First-principles data

GGA-PBEsol run on hydroxylated α-cristobalite SiO₂(101) (single silanols, 4.9 OH/nm²), band of the antisymmetric C-H stretch of CH2 bonded to C and N (one mode per cell) at the reacting site after the step O-H* + SiMe3(NEt2) → O-SiMe2(NEt2)* + CH4, 1.6 nm² cell (remark: the product may have lower forms) finished: average bond length for the stretching mode = 1.105 Å